DFT results

r²SCAN run on Pt at the Σ13 (431) symmetric tilt grain boundary about [-111] in bcc Mo, area per solute atom of 1.01 nm² (remark: this method missed its lab check) finished: min E_seg vs. substitutional solute in bulk Mo (E_seg < 0: segregation favored) = -1.05 eV